Calculated properties

With r²SCAN with spin–orbit coupling, we obtain for potassium aluminum tungstate in No. 164 a r2SCAN band gap with spin-orbit coupling of 5.16 eV.

Calculations on calcium bismuth niobium oxide (Ca$_2$BiNbO$_6$) in No. 36 with r²SCAN with spin–orbit coupling yield a r2SCAN band gap with spin-orbit coupling of 3.24 eV.

With r²SCAN with spin–orbit coupling, we obtain for lithium strontium chromium nitride (Li$_2$SrCrN$_3$) in No. 61 a r2SCAN band gap with spin-orbit coupling of 1.20 eV.

With r²SCAN with spin–orbit coupling, we obtain for BiGeF$_5$ in No. 1 a r2SCAN band gap with spin-orbit coupling of 3.51 eV.

With r²SCAN with spin–orbit coupling, we obtain for K2Ac2Hf3O10 in I4/mmm a r2SCAN band gap with spin-orbit coupling of 4.25 eV.

Calculations on sodium thallium rhodium oxide (Na$_3$TlRh$_2$O$_6$) in No. 12 with r²SCAN with spin–orbit coupling yield a r2SCAN band gap with spin-orbit coupling of 1.54 eV.

With r²SCAN with spin–orbit coupling, we obtain for Cd2SbCl in I-42d a r2SCAN band gap with spin-orbit coupling of 0.69 eV.

Calculations on C$_{28}$H$_{29}$ClCuN$_3$O$_4$ in No. 1 with r²SCAN with spin–orbit coupling yield a r2SCAN band gap with spin-orbit coupling of 2.34 eV.

With r²SCAN with spin–orbit coupling, we obtain for cubic dinitrogen tetroxide in No. 204 a r2SCAN band gap with spin-orbit coupling of 3.13 eV.

With r²SCAN with spin–orbit coupling, we obtain for francium zinc fluoride (Fr$_2$Zn$_3$F$_8$) in No. 12 a r2SCAN band gap with spin-orbit coupling of 4.57 eV.

With r²SCAN with spin–orbit coupling, we obtain for CdH$_2$SCl$_2$ in No. 36 a r2SCAN band gap with spin-orbit coupling of 3.98 eV.

With r²SCAN with spin–orbit coupling, we obtain for CaO9P3Rb in No. 188 a r2SCAN band gap with spin-orbit coupling of 5.80 eV.

Calculations on Rb3K2TlF6 in C2/m with r²SCAN with spin–orbit coupling yield a r2SCAN band gap with spin-orbit coupling of 4.39 eV.

Calculations on yttrium copper tin selenide (YCuSnSe$_3$) in No. 63 with r²SCAN with spin–orbit coupling yield a r2SCAN band gap with spin-orbit coupling of 1.17 eV.

With r²SCAN with spin–orbit coupling, we obtain for C$_{18}$H$_{18}$N$_4$O$_{10}$S$_2$ in No. 2 a r2SCAN band gap with spin-orbit coupling of 2.51 eV.

Calculations on lanthanum bismuth telluride (LaBiTe) in No. 62 with r²SCAN with spin–orbit coupling yield a r2SCAN band gap with spin-orbit coupling of 0.28 eV.